Crystal & System & Functional & Result \\
\hline
cubic Al$_{3}$Ti & - & GGA-PBEsol & lowest optical phonon frequency at Γ (imaginary shown as negative) 262.5 cm⁻¹; electron-phonon coupling parameter 0.331; electron MFP at 300 K 9.031 nm \\
4H-Ag & (0001) biaxial strain, ε = +2% & r²SCAN & lowest optical phonon frequency at Γ (imaginary shown as negative) 52.63 cm⁻¹ \\